Calculated properties

DFT-r2SCAN gives the (S_O–B_Si) defect complex in alpha-quartz SiO₂ in #154 (charge +2, C1 symmetry, local vibrational mode: the highest of 2) (remark: its lab check passed, but had no case like this) a ¹¹B→¹⁰B isotope shift of the harmonic frequency for the defect's B atom of 47.0 cm⁻¹.